Calculated properties

- interstitial oxygen in amorphous gallium zinc oxide (Ga:Zn = 1:5), site average: HISS + transition-state theory with r²SCAN prefactors (remark: a learned potential made the glass; not checked against measurements; it may sooner change its charge at some sites; a lower hop is often missed) log10 of the lowest-barrier hop's rate per second (charge -2, the spare oxide ion moves on, at 100 °C) 1.3, log10 of the lowest-barrier hop's rate per second (charge -2, the spare oxide ion moves on, at 250 °C) 4.8, log10 of the lowest-barrier hop's rate per second (charge -2, the spare oxide ion moves on, at 400 °C) 6.7
- SiO2 on 4H-SiC(1-100), O vacancy (charge 0; 2.6 Å into the amorphous SiO2 from the interface; nearest its centre are Si at 1.2 Å, Si at 1.4 Å and O at 2.2 Å) in a stack: PBEsol on HSE06 geometries (remark: atoms' shifts narrowly missed their lab check; one small model of the interface) initial-state Si 2p binding-energy shift caused by the defect (one atom 1.2 Å from the defect's centre) -0.08 eV, initial-state Si 2p binding-energy shift caused by the defect (one atom 1.4 Å from the defect's centre) 0.01 eV, initial-state O 1s binding-energy shift caused by the defect (one atom 2.2 Å from the defect's centre) 0.05 eV, initial-state O 1s binding-energy shift caused by the defect (one atom 2.3 Å from the defect's centre) 0.00 eV, initial-state O 1s binding-energy shift caused by the defect (one atom 2.4 Å from the defect's centre) 0.07 eV, initial-state O 1s binding-energy shift caused by the defect (one atom 2.5 Å from the defect's centre) 0.00 eV